Calculated properties

formula; space group; functional; result
CaGa2SiN4; I-42m; LDA; directional harmonic mean hole mass ⟨1/m_h*⟩⁻¹ 1.046 m_0
PbMn2I6; C2/m; LDA; "directional harmonic mean hole mass ⟨1/m_h*⟩⁻¹ 0.877 m_0; largest local spin magnetic moment μ_spin 4.307 Bohr magnetons"